First-principles data

compound	space group	functional	remark	formation energy [eV per atom]
V$_{4}$CrCo$_{3}$	P4/mmm, No. 123	rMS-RPBEl	doubtful: it includes the strain energy of another functional's geometry	-0.17